HISS gives a near-interface Ge vacancy in HfO2/Ge(001) (3.2 Å inside the Ge from Ge/HfO2 interface 1 (top (001) face of Ge), site with 4 bonds to Ge) (remark: one site in one model; a metastable level in HSE06; includes a wider rearrangement of the stack; not converged with the cell's size; the same calculation in HSE06 missed its lab check) a (0/-1) charge transition level above the Ge VBM of 0.67 eV.

TASK predicts that the near-interfacial P_Ge defect with H incorporated in GeO2-on-Ge(001) (3.6 Å from interface 1 on the Ge side) (remark: one site in one model; a metastable level in HSE06; the passivant doesn't stay bonded at the defect; the same calculation in HSE06 missed its lab check) has a (-1/-2) charge transition level above the Ge VBM of 0.61 eV.